Compound; Space group; Method; Energy separation between the two highest valence bands [eV]
LaInSe2; Amm2; r2SCAN+rVV10; 2.14
KPmO2 (potassium promethium oxide); R-3m; r2SCAN; 0.00
C13H13N3OS; P21; r2SCAN+rVV10; 0.00
C8H8HgN4S2; Fdd2; r2SCAN+rVV10; 0.00
CsCaYF6; Imma; r2SCAN; 0.00
Ba2HIO6; Cm; r2SCAN; 0.13
MoO3 (molybdenum oxide); P6/mmm; r2SCAN; 0.00
KLi2BN2; I4/mmm; r2SCAN; 0.00
C2H12N2O7P2; P-1; r2SCAN+rVV10; 0.00
BiGaAlSe4 (bismuth gallium aluminum selenide); P4/nnc; r2SCAN+rVV10; 0.00
NaBiCl4; C2/c; r2SCAN+rVV10; 0.00
BaZnOSe; P63mc; r2SCAN; 0.00
RbBaTaS4; Pnma; r2SCAN+rVV10; 0.00
SmCuW2O8 (samarium copper tungsten oxide); P-1; r2SCAN; 0.04
Na2LaHoTe4; P2/m; r2SCAN+rVV10; 0.00
LiNbFeGe (lithium niobium iron germanide); F-43m; r2SCAN; 0.00